1. perovskite SrZrO3 with 1 Mg for Zr and 1 O vacancy in 8 formula units, lowest arrangement found, stress-free, space group P1, pseudocubic axes a ≤ b ≤ c: PBEsol on r2SCAN+rVV10 geometries (remark: not checked against measurements) mean Born dynamical charge of magnesium in the a direction 1.80 e, mean Born charge of magnesium in the b direction 2.52 e, site-averaged BEC of Mg along c 2.54 e, mean Born dynamical charge of oxygen in the a direction -2.63 e, mean Born charge of oxygen in the b direction -2.68 e, site-averaged BEC of O along c -2.69 e